According to Boltzmann equation in r2SCAN, rutile HfO2 (temperature: 300, grain: 20) has an average lattice thermal conductivity at 300 K from the Boltzmann transport equation with r2SCAN of 26.37 W m-1 K-1, a lattice thermal conductivity along the least conductive direction at 300 K (BTE, r2SCAN) of 22.34 W m-1 K-1, a ratio of maximum to minimum directional lattice thermal conductivity at 300 K from the Boltzmann transport equation with the r2SCAN functional of 1.54, a mean relative phonon linewidth at 300 K (BTE, r2SCAN) of 1.42 %, a relative coherence contribution to the lattice thermal conductivity at 300 K (BTE, r2SCAN) of 0.80 % and an isotropically averaged lattice contribution to the thermal conductivity for a crystallite size of 20 nm at 300 K (DFT, r2SCAN) of 8.9 W m-1 K-1. As measured, HfO2 (monoclinic, P21/c) has a thermal conductivity of 1.67 W/(m K) (311 K).
According to r2SCAN meta-GGA, trigonal Re6OsIr in P-3m1 has an attenuation length at a wavelength of 30.4 nm from time-dependent DFT of 30.6 nm, an attenuation length at a wavelength of 58.4 nm from time-dependent DFT of 3.8 nm, a reflectivity at 30.4 nm (TDDFT) of 0.50 % and a reflectivity at 58.4 nm (TDDFT) of 47.7 %.